Calculated properties

compound; space group; case; method; remark; result
Sc4InAlN6; Pm; neutral Sc vacancy (site 1 of 4), 24-site supercell, all Δμ = 0 relative to the elemental phases; optB88-vdW; doubtful: it includes the strain energy of another functional's geometry; formation energy 9.15 eV
bismuth monotelluride; P-3m1; -; SCAN+rVV10; -; calculated gap between filled and empty levels 0.000 eV